Ge on Si's site near the interface of SiO2 on the polar faces of 4H-SiC, 1.1 Å into the amorphous SiO2 from interface 2, the C face, (000-1), of 4H-SiC against SiO2, at a site bonded to 1 C + 3 O
functional: TASK
remark: one site in one model; shallow levels aren't counted
stable charge across the gap of 4H-SiC: 0.00 e